{"formula": "monoclinic Sn8Au4PdNi", "sg": "C2/m", "xc": "GGA-PBEsol", "density of states within about 0.4 eV of the Fermi energy [states/eV per atom]": 0.419, "energy relative to the composition-weighted average of PdAu2Sn4 and NiAu2Sn4 in their R-3m forms [meV atom⁻¹]": 1.583}
{"formula": "Cr23C6-type Co23B6", "case": "antimony on the cobalt site (Sb(Co)) (next to 3 B), 1-in-23 replacement", "xc": "DFT-LDA", "density of states within about 0.4 eV of the Fermi energy [states/eV per atom]": 1.180, "degree of spin polarisation around EF [%]": -47.52, "cell spin magnetic moment [μ_B]": 24.31, "maximum local spin moment [μ_B]": 1.883}
{"formula": "Ti5Al2C3", "sg": "R-3m", "case": "Si substituting for Al, 1 in 8", "xc": "GGA-PBEsol", "density of states within about 0.4 eV of the Fermi energy [states/eV per atom]": 0.337}
{"formula": "orthorhombic Nb2HfB4", "sg": "Immm", "case": "neutral oxygen interstitial (O(i)), 35-site supercell", "xc": "AM05", "density of states within about 0.4 eV of the Fermi energy [states/eV per atom]": 0.197}
{"formula": "L21 AlCu2Ti", "case": "rhenium on the copper site (Re(Cu)), 1-in-16 replacement", "xc": "vdW-DF3-opt1", "density of states within about 0.4 eV of the Fermi energy [states/eV per atom]": 0.440}
{"formula": "rhombohedral InIr2Sc4", "sg": "R-3m", "case": "neutral vacancy on the scandium sublattice (V(Sc)) (10-fold site), 49-site supercell", "xc": "GGA-PBEsol", "density of states within about 0.4 eV of the Fermi energy [states/eV per atom]": 0.667}
{"formula": "orthorhombic GaPtV", "sg": "Cmcm", "case": "neutral vacancy on the platinum sublattice (v(Pt)), 24-site supercell", "xc": "HSE06 hybrid DFT", "density of states within about 0.4 eV of the Fermi energy [states/eV per atom]": 0.325, "cell spin magnetic moment [μ_B]": 0.000, "maximum local spin moment [μ_B]": 2.284}
{"formula": "tetragonal Pd9Nb2Y", "sg": "P4/mmm", "case": "neutral vacancy on the niobium sublattice (V(Nb)), 24-site supercell", "xc": "optB88-vdW", "density of states within about 0.4 eV of the Fermi energy [states/eV per atom]": 0.404}